Calculated properties

crystal, symmetry, system, functional, remark, result
Tl3BSe3, "P21/m, no. 11", Tl interstitial (Tl_i), r²SCAN+rVV10 with HSE06 band edges, -, no. of unpaired e⁻ (charge +1) 0.00; no. of unpaired e⁻ (charge 0) 1
Sm2Ti2O5S2, "I4/mmm, no. 139", "Ti-site Al (Al_Ti), growth conditions most conducive to defect formation", r²SCAN with HSE06 band edges, -, formation energy at the VBM for charge state 0 1.41 eV; formation energy at the VBM for charge state -1 1.41 eV
K2HfH6, "P-62m, no. 189", Hf-site Sc (Sc_Hf), r²SCAN with HSE06 band edges, further charges may be stable, transition level (+/-) above Ev 2.30 eV; transition level (+/-) below Ec 2.58 eV
AgCuHgSiSe4, "I-4, no. 82", -, r2SCAN, -, energy above hull (E_hull) 8 meV atom⁻¹; cohesive energy per atom 3.08 eV/atom; density 6.17 g/cm3; energy of formation including the spin-orbit interaction -0.334 eV/atom
K2AuP, "Cmcm, no. 63", "P-site C (C_P), growth conditions most conducive to defect formation", r²SCAN+rVV10 with HSE06 band edges, -, formation energy at the VBM for charge state -1 4.12 eV
zircon-type YAsO4, -, "As monovacancy (V_As), growth conditions most conducive to defect formation", r²SCAN with HSE06 band edges, further charges may be stable, defect formation energy with EF halfway between the VBM and CBM 6.39 eV
Mg4Pd3Au, R-3m, "(10-11) surface, ending in Au over Mg and, on the other side, ending in Mg over Pd, Mg, Pd, Mg and Pd", r2SCAN, -, mean surface energy γ 1.36 J/m2; mean direction-averaged surface stress (tensile positive) 1.1 N/m
YIrSi, Pnma, "(100) surface, ending in half a plane of Y over Ir", r2SCAN, -, mean in-plane tensile surface stress 2.1 N/m
Sr2NiTeO6, "Fm-3m, no. 225", "(100) slab, outermost layer half a plane of Sr2O2, subsurface NiTeO4, Sr2O2 and NiTeO4, from the bulk band edges", HSE06, -, IP 4.9 eV
CoAs2, P21/c, "Te on As's site, site 4e at 0.35 0.63 0.13, in the growth that favours it most", r²SCAN with HSE06 band edges, -, formation energy at the VBM for charge state +1 -0.04 eV; formation energy at the VBM for charge state 0 0.23 eV
MgNiGe, "Pnma, no. 62", "(100) slab, outermost layer Ni, subsurface Ge and, on the other side, outermost layer 2 Mg, subsurface Ni", r2SCAN, -, mean surface energy γ 1.35 J/m2; mean direction-averaged surface stress (tensile positive) 1.5 N/m
MgPdPt2O6, "Cmmm, no. 65", "O-site F (F_O), 4j site at (0, 0.15, 0.5), in equilibrium with the host's decomposition products", r²SCAN with HSE06 band edges, further charges may be stable, defect formation energy with EF halfway between the VBM and CBM 1.95 eV
Ni0.75Pt0.25Si, "Pnma, no. 62", randomly substituted solid solution, r2SCAN, -, enthalpy of formation -0.5 eV/atom
BiTiTaO6, P-31c, "(10-10) surface, ending in Ti (out of TiTa) over half a plane of O, half a plane of O, Ta (out of TiTa) and Bi2O4, from the bulk band edges", HSE06, -, IP 5.9 eV
Cu2GeS3, "Imm2, no. 44", "Cu-site Mg (Mg_Cu), growth conditions most conducive to defect formation", r²SCAN with HSE06 band edges, further charges may be stable, formation energy at the VBM for charge state +1 0.39 eV
Be2Ge2As3P, "C2, no. 5", Ge monovacancy (V_Ge), r²SCAN with HSE06 band edges, further charges may be stable, "zero-phonon line energy E_ZPL for capture of an electron by the defect with charge +1 1.16 eV; reorganisation energy λ for electron capture by a centre of charge +1 0.37 eV; average phonon energy for electron capture in charge state +1 27 meV; S (Huang–Rhys, lower bound) for e⁻ capture at q = +1 13.9; classical activation energy for non-radiative electron capture by a centre of charge +1 0.42 eV; peak photon energy emitted if electron capture by the +1 charge state is radiative 0.79 eV"